Simulation summary

RbNaB2Br8 in R-3 by HSE06 => calculated lowest direct bandgap 5.91 eV, calculated band gap including spin-orbit coupling 5.77 eV, calculated minimum vertical band gap in the presence of SOC 5.77 eV
BaPtP$_{2}$O$_{7}$ in Pnma by HSE06 => calculated lowest direct bandgap 2.57 eV, calculated band gap including spin-orbit coupling 2.57 eV, calculated minimum vertical band gap in the presence of SOC 2.57 eV
Ra2AcBiO6 in R-3 by HSE06 => calculated lowest direct bandgap 3.85 eV, calculated band gap including spin-orbit coupling 3.12 eV, calculated minimum vertical band gap in the presence of SOC 3.89 eV
C15H10ClNO in P-1 by HSE06 => calculated lowest direct bandgap 4.01 eV, calculated band gap including spin-orbit coupling 4.01 eV
Ba2CmMoO6 in P-1 by r2SCAN+U => calculated lowest direct bandgap 0.90 eV, calculated band gap including spin-orbit coupling 0.86 eV
Cs$_{2}$EuCl$_{4}$ in I4/mmm by HSE06 => calculated lowest direct bandgap 2.92 eV
CuCr$_{2}$(P$_{2}$O$_{7}$)$_{2}$ in P2$_{1}$/c by r2SCAN+U => calculated lowest direct bandgap 1.59 eV
CrVO4-type TiPO$_{4}$ by HSE06 => calculated lowest direct bandgap 3.32 eV
Cs3TbF6 in No. 225 by HSE06 (remark: 4f levels left out) => calculated lowest direct bandgap 7.72 eV
Rb$_{3}$Li$_{2}$HgF$_{9}$ in P$\bar{3}$m1 by HSE06 => calculated lowest direct bandgap 1.57 eV
C7H14Br2O3 in Pmn21 by HSE06 => calculated lowest direct bandgap 5.98 eV, calculated band gap including spin-orbit coupling 5.69 eV
Sr$_{3}$As$_{14}$ in P2$_{1}$/c by HSE06 => calculated lowest direct bandgap 1.74 eV, calculated band gap including spin-orbit coupling 1.63 eV
Y$_{2}$CuGe$_{4}$O$_{12}$ in P$\bar{1}$ by HSE06 => calculated lowest direct bandgap 4.61 eV
Ba$_{2}$AlRuO$_{6}$ in Fm$\bar{3}$m by HSE06 => calculated lowest direct bandgap 2.11 eV
Lu$_{2}$TiO$_{5}$ in Cmcm by HSE06 => calculated lowest direct bandgap 4.87 eV, calculated band gap including spin-orbit coupling 4.78 eV, calculated minimum vertical band gap in the presence of SOC 4.85 eV
C$_{15}$H$_{14}$O$_{2}$S in P$\bar{1}$ by HSE06 => calculated lowest direct bandgap 2.74 eV, calculated band gap including spin-orbit coupling 2.73 eV